Calculated properties

We ran r2SCAN+rVV10 on planar-constrained hexagonal h-Al0.67Sc0.33N with 2.08% of the cations replaced by Zn and 2.08% by Ti (zero pressure, one Al30Sc16TiZnN48 SQS) and found that its effective number of nearest neighbors of Al is 4.6, its mean Al bond length is 1.975 Å, its effective number of nearest neighbors of Sc is 4.9, its mean Sc bond length is 2.111 Å, its effective number of nearest neighbors of Zn is 4.3 and its mean Zn bond length is 2.091 Å.

We ran r2SCAN+rVV10 on rs-Al0.67Sc0.33N doped with 4.17 cation% Si and 4.17 anion% C (zero pressure, one Al30Sc16Si2C2N46 SQS) and found that its effective number of nearest neighbors of Al is 5.8, its mean Al bond length is 2.069 Å, its effective number of nearest neighbors of Sc is 5.9, its mean Sc bond length is 2.165 Å, its effective number of nearest neighbors of Si is 5.4 and its mean Si bond length is 1.976 Å.

We ran r2SCAN+rVV10 on planar-constrained hexagonal h-AlN with 12.5% of the cations replaced by Zn and 4.17% by W (zero pressure, one Al40Zn6W2N48 SQS) and found that its effective number of nearest neighbors of Al is 4.4, its mean Al bond length is 1.940 Å, its effective number of nearest neighbors of Zn is 4.5, its mean Zn bond length is 2.060 Å, its effective number of nearest neighbors of W is 4.4 and its mean W bond length is 1.924 Å.